Simulation summary

PBEsol on r²SCAN+rVV10 geometries gives a polar o-phase (Pca21) HfO2 (111) film with 8 layers of metal ions and vacuum on both sides (polarization axis c, lattice free to relax in plane, areas based on the as-cleaved geometry, adsorbate-free) (remark: not checked against measurements; includes the effect of the field from its faces' net charge) a surface excess energy per unit area relative to the parent crystal, averaged over both sides of 1.519 J/m2 and an energy with respect to the bulk monoclinic (P21/c) phase of 326.2 meV per cation.